Simulation summary

Within ωB97M-V/SMD//B3LYP-D4, the aqueous cleavage of the Si-O bond of SiF2-O in the ring SiF2O(SiH2O)4 (a cluster model of SiO2) by water (3 further explicit waters, in pure water, associative path) (remark: this method missed its lab check) is found to have a ΔG‡ component at 25 °C from the electronic energy in vacuum of -1.2 kJ/mol, a solvation part of ΔG_act (continuum model, T = 25 °C) of -17.6 kJ/mol, a ΔZPE term of the free-energy barrier ΔG‡ at 25 °C of 8.9 kJ/mol, a thermal enthalpy component of the free energy barrier at 25 °C of -2.8 kJ/mol and an entropy correction (-TΔS) to the Gibbs activation energy at 25 °C of 53.8 kJ/mol.
Within r2SCAN molecular dynamics, the recoil ejection of CH3 from the surface of amorphous SiO2 with 4.1 Si-CH3 per nm² (1.45 nm² cell, 0 K, initial velocity along the outward normal given to the whole CH3 unit, which is anchored by 1 C-Si bond and whose C sits 0.82 Å below the top atom) (remark: not checked against measurements; a learned potential made the glass; the threshold for a recoil of one of its atoms alone could be quite different) is found to have a threshold recoil energy of 4.83 eV and a recoil threshold energy normalised by the frozen-atom removal energy of 1.09.